harmonic transition-state theory on rev-vdW-DF2 predicts that the reaction CH3OH* → CH3O* + H* on Mo(110) precovered with 1.7 C6H6 per nm² (1.75 nm² cell) (remark: this method missed its lab check on clean surfaces' barriers) has a log10 of the forward rate constant in s⁻¹ at 200 °C of 11.2, a log10 of the forward rate constant in s⁻¹ at 300 °C of 11.4, a log10 of the forward rate constant in s⁻¹ at 400 °C of 11.6 and a common logarithm of the rate constant of the back reaction in s⁻¹ per site, at 300 °C and unit coverages of -2.3.
harmonic transition-state theory on RPBE//rev-vdW-DF2 gives the reaction Ru(cyclo[C(C(CH3)2)CHCHC(CH3)CHCH])* → Ru* + cyclo[C(C(CH3)2)CHCHC(CH3)CHCH]* on Ru(0001) (remark: an adsorbate's ring lies on the surface, and has nearly left its metal; the barrier may be too low, as DFT didn't follow the whole path) a log10 of the forward rate constant in s⁻¹ at 200 °C of 5.6, a log10 of the forward rate constant in s⁻¹ at 300 °C of 6.7 and a log10 of the forward rate constant in s⁻¹ at 400 °C of 7.4.
harmonic transition-state theory on r2SCAN+rVV10//rev-vdW-DF2 gives the elementary step RuH2(PF3)* → RuH(PF3)* + H* at the Al/Ru-terminated (110) surface of RuAl (remark: the same calculation in rev-vdW-DF2 missed its lab check on barriers; a ligand is bound by another atom than usual; the energy of spin polarization is rev-vdW-DF2's; the slab's lower magnetic state isn't used) a log10 of the forward rate constant in s⁻¹ at 200 °C of 12.2, a log10 of the forward rate constant in s⁻¹ at 300 °C of 12.4, a log10 of the forward rate constant in s⁻¹ at 400 °C of 12.6 and a common logarithm of the rate constant of the back reaction in s⁻¹ per site, at 300 °C and unit coverages of 8.6.
harmonic transition-state theory on rev-vdW-DF2 predicts that Al(CH3)3Cl* dissociation into Al(CH3)2Cl* and CH3* on Rh(100) (remark: this method missed its lab check on barriers; further bonds break past the saddle) has a log10 of the forward rate constant in s⁻¹ at 200 °C of 11.8, a log10 of the forward rate constant in s⁻¹ at 300 °C of 12.0, a log10 of the forward rate constant in s⁻¹ at 400 °C of 12.1 and a common logarithm of the rate constant of the back reaction in s⁻¹ per site, at 300 °C and unit coverages of 0.6.
harmonic transition-state theory on RPBE//rev-vdW-DF2 gives the surface reaction HCOOH_ads → CHOH_ads + O_ads on Ir(111) with 7.8 × 10¹⁴ cm⁻² of preadsorbed Cl (1.03 nm² of surface per periodic cell) (remark: the layer rearranges into a higher form than its reference, and a lower one may exist; the search may have missed a lower arrangement of the layer) a log10 of the forward rate constant in s⁻¹ at 200 °C of -16.5, a log10 of the forward rate constant in s⁻¹ at 300 °C of -11.9, a log10 of the forward rate constant in s⁻¹ at 400 °C of -8.6, a common logarithm of the rate constant of the back reaction in s⁻¹ per site, at 300 °C and unit coverages of 6.0 and a log10 of the reactive sticking probability at 300 °C, assuming no blocking by the layer of -28.2.
harmonic transition-state theory on RPBE//rev-vdW-DF2 gives the reaction CH3CH(CH3)N* → CH3C(CH3)N* + H* on Ni/Si-terminated NiSi(010) (axes b < a < c) a log10 of the forward rate constant in s⁻¹ at 200 °C of 3.0, a log10 of the forward rate constant in s⁻¹ at 300 °C of 4.8, a log10 of the forward rate constant in s⁻¹ at 400 °C of 6.0 and a common logarithm of the rate constant of the back reaction in s⁻¹ per site, at 300 °C and unit coverages of 3.6.
harmonic transition-state theory on optB88-vdW//rev-vdW-DF2 gives the reaction Si3H8* → SiH3SiH2* + SiH3* on Ru/Si-terminated CsCl-type RuSi(110) precovered with 7.2 Cl per nm² (0.97 nm² cell) (remark: the same calculation in rev-vdW-DF2 missed its lab check on clean surfaces' barriers; the surface itself rearranges; the layer rearranges into a higher form than its reference, and a lower one may exist; it may split as it lands; only an estimate, as no saddle converged) a log10 of the forward rate constant in s⁻¹ at 200 °C of 4.9, a log10 of the forward rate constant in s⁻¹ at 300 °C of 6.3 and a log10 of the forward rate constant in s⁻¹ at 400 °C of 7.2.
harmonic transition-state theory on r2SCAN+rVV10//rev-vdW-DF2 predicts that the reaction Al(CH3CH(CH2)CH3)2(CH3O)* → Al(CH3CH(CH2)CH3)2* + CH3O* on Al-terminated D023-ZrAl3(110) (remark: the same calculation in rev-vdW-DF2 missed its lab check on barriers) has a log10 of the forward rate constant in s⁻¹ at 200 °C of 4.6, a log10 of the forward rate constant in s⁻¹ at 300 °C of 6.1, a log10 of the forward rate constant in s⁻¹ at 400 °C of 7.2, a common logarithm of the rate constant of the back reaction in s⁻¹ per site, at 300 °C and unit coverages of 6.5 and a log10 of the reactive sticking coefficient at 300 °C of 0.0.
harmonic transition-state theory on rev-vdW-DF2 predicts that the elementary step *MoI2 → *MoI + *I on tetragonal-phase MoSi2(110) with mixed Mo/Si termination (remark: this method missed its lab check on barriers; the saddle has no imaginary mode on a rigid slab) has a log10 of the forward rate constant in s⁻¹ at 200 °C of 4.4, a log10 of the forward rate constant in s⁻¹ at 300 °C of 5.9, a log10 of the forward rate constant in s⁻¹ at 400 °C of 6.9 and a common logarithm of the rate constant of the back reaction in s⁻¹ per site, at 300 °C and unit coverages of 11.5.
harmonic transition-state theory on rev-vdW-DF2 gives the reaction CH3CH(CH3)NC(CH3)N* → CH3CH(CH3)NCCH3* + N* on Al/Cu-terminated θ-CuAl2(101) (remark: this method missed its lab check on barriers; the surface itself rearranges) a log10 of the forward rate constant in s⁻¹ at 200 °C of 1.2, a log10 of the forward rate constant in s⁻¹ at 300 °C of 3.1 and a log10 of the forward rate constant in s⁻¹ at 400 °C of 4.4.
harmonic transition-state theory on r2SCAN+rVV10//rev-vdW-DF2 gives the step AlH3* + CuI* → AlH3I* + Cu* on the η2-CuAl(001) surface terminated by Al/Cu (setting b < c < a) (remark: the same calculation in rev-vdW-DF2 missed its lab check on barriers) a log10(kf/s⁻¹) at 200 °C, per site at unit coverages of 3.8, a log10(kf/s⁻¹) at 300 °C, per site at unit coverages of 5.2, a log10(kf/s⁻¹) at 400 °C, per site at unit coverages of 6.2 and a common logarithm of the rate constant of the back reaction in s⁻¹ per site, at 300 °C and unit coverages of 9.4.
harmonic transition-state theory on r2SCAN+rVV10//rev-vdW-DF2 gives the reaction HfI* → Hf* + I* on the Hf/N-terminated HfN(100) surface (remark: the same calculation in rev-vdW-DF2 missed its lab check on barriers) a log10 of the forward rate constant in s⁻¹ at 200 °C of 7.1, a log10 of the forward rate constant in s⁻¹ at 300 °C of 8.0, a log10 of the forward rate constant in s⁻¹ at 400 °C of 8.7 and a common logarithm of the rate constant of the back reaction in s⁻¹ per site, at 300 °C and unit coverages of 12.0.
harmonic transition-state theory on RPBE//rev-vdW-DF2 gives the reaction TaI5* + H* → TaI4* + HI* on Al-terminated Al3Ta(110) precovered with 17.2 H per nm² (1.4 nm² cell) (remark: the surface itself rearranges; it may split as it lands; the barrier may be too high, as the path starts above the reactants' lowest state; the layer rearranges into a higher form than its reference, and a lower one may exist; the search may have missed a lower arrangement of the layer; may include a further rebuilding of the surface; the path's real top is probably higher; only an estimate, as no saddle converged; may be too fast, as any rise to the separated fragments isn't counted) a log10(kf/s⁻¹) at 200 °C, per site at unit coverages of -21.1, a log10(kf/s⁻¹) at 300 °C, per site at unit coverages of -15.1 and a log10(kf/s⁻¹) at 400 °C, per site at unit coverages of -10.8.
harmonic transition-state theory on optB88-vdW//rev-vdW-DF2 predicts that the reaction Hf(CH3O)(MeCp)* → Hf(CH3O)* + (MeCp)* on Si-terminated HfSi(210) (axes b < c < a) (remark: the same calculation in rev-vdW-DF2 missed its lab check on barriers; DFT didn't follow the whole path) has a log10 of the forward rate constant in s⁻¹ at 200 °C of -7.9, a log10 of the forward rate constant in s⁻¹ at 300 °C of -4.2, a log10 of the forward rate constant in s⁻¹ at 400 °C of -1.7 and a common logarithm of the rate constant of the back reaction in s⁻¹ per site, at 300 °C and unit coverages of 9.3.